compound; space group; system; method; remark; result
orthorhombic Cd2ZnSSe2; Cmc2_1; (110)-oriented surface, 12.4 Å thin film; DFT-HSE06; -; calculated min. direct gap 1.875 eV
monoclinic ScSbO4; P2_1/c; -; MACE-MPA-0 (machine-learned potential); without LO-TO splitting; maximum zone-center phonon frequency (no LO-TO splitting) 743 1/cm
hexagonal CaMg6La; P-6m2; neutral point defect V(Ca), 48 atoms/cell; DFT-HSE06; -; DOS near E_F (about ±0.4 eV) 0.574 states/eV per atom
HgTlCl; -; (100) film, about 9 Å thick (on the ordered crystal's own axes), with I for the outermost Cl; SCAN+rVV10; -; EA 4.1 eV